DFT results

MACE-MPA-0 (machine-learned potential) gives Mn3RuTi4 in Pmmm a Hill shear modulus of 79.96 GPa, a modulus of elasticity (Hill average) of 207.5 GPa, a ν (Hill average) of 0.297, an isotropic aggregate V_P of 6.314 km s⁻¹, an aggregate shear-wave velocity V_S of 3.391 km s⁻¹ and a θ_D^el of 471.6 K.

optB86b-vdW gives Ca2C in Fm-3m a Hill shear modulus of 31.11 GPa, a modulus of elasticity (Hill average) of 79.10 GPa, a C11 of 150.2 GPa, a C12 of 11.36 GPa and a C44 of 16.95 GPa.

HSE06 hybrid DFT predicts that W2IrPtNi2 in P4mm has a Hill shear modulus of 116.0 GPa, a modulus of elasticity (Hill average) of 306.0 GPa, a C11 of 488.8 GPa, a C12 of 157.7 GPa, a C13 of 212.9 GPa and a C33 of 384.9 GPa.

SevenNet-l3i5 (machine-learned potential) gives B2Mn5 in C2/c a Hill shear modulus of 74.79 GPa, a modulus of elasticity (Hill average) of 204.8 GPa, a ν (Hill average) of 0.369, an isotropic aggregate V_P of 6.944 km s⁻¹, an aggregate shear-wave velocity V_S of 3.162 km s⁻¹ and a θ_D^el of 502.9 K.

MACE-MPA-0 (machine-learned potential) gives Rh2V in I4/mmm a Hill shear modulus of 95.07 GPa, a modulus of elasticity (Hill average) of 248.5 GPa, a C11 of 375.2 GPa, a C12 of 96.47 GPa, a C13 of 159.1 GPa and a C33 of 352.0 GPa.

MACE-MPA-0 (machine-learned potential) gives BiSc4Se3 in Pmmm a Hill shear modulus of 35.90 GPa, a modulus of elasticity (Hill average) of 91.28 GPa, a ν (Hill average) of 0.272, an isotropic aggregate V_P of 4.432 km s⁻¹, an aggregate shear-wave velocity V_S of 2.482 km s⁻¹ and a θ_D^el of 292.3 K.

r2SCAN meta-GGA gives Al3NP2 in P3m1 (on the lattice of Ga3NP2) a Hill shear modulus of 51.82 GPa, a modulus of elasticity (Hill average) of 132.4 GPa, a C11 of 159.7 GPa, a C12 of 68.36 GPa and a C13 of 52.04 GPa.

DFT (PBEsol) predicts that O3Sr2Zn in P-3m1 (on the lattice of Ca2ZnO3) has a Hill shear modulus of 62.83 GPa, a modulus of elasticity (Hill average) of 171.8 GPa, a C11 of 270.9 GPa, a C12 of 193.8 GPa and a C13 of 179.1 GPa.

PET-OMat-S (machine-learned potential) gives AgLiAl2Te4 in I-4 a Hill shear modulus of 14.68 GPa, a modulus of elasticity (Hill average) of 38.49 GPa, a C11 of 47.24 GPa, a C12 of 27.02 GPa, a C13 of 28.32 GPa and a C33 of 44.29 GPa.

SevenNet-l3i5 (machine-learned potential) predicts that AsAuS4 in C2/c has a Hill shear modulus of 7.94 GPa, a modulus of elasticity (Hill average) of 19.99 GPa, a ν (Hill average) of 0.259, an isotropic aggregate V_P of 2.385 km s⁻¹, an aggregate shear-wave velocity V_S of 1.360 km s⁻¹ and a θ_D^el of 152.3 K.

MACE-MPA-0 (machine-learned potential) gives Ga4Pd2Sc in R-3m a Hill shear modulus of 26.08 GPa, a modulus of elasticity (Hill average) of 71.41 GPa, a C11 of 134.8 GPa, a C12 of 82.08 GPa, a C13 of 66.58 GPa and a C33 of 122.8 GPa.

PET-OMat-S (machine-learned potential) gives HgSnBi2 in P42/mmc (remark: doubtful: it relaxed to a cell whose proportions differ from the given one's by over 8%) a Hill shear modulus of 5.14 GPa, a modulus of elasticity (Hill average) of 14.86 GPa, an ω_max(Γ) of the simulation cell of 81.57 cm-1, an energy per atom referenced to the Fm-3m atomic arrangement of 15.02 meV/atom, a ν (Hill average) of 0.446 and an isotropic aggregate V_P of 2.248 km s⁻¹.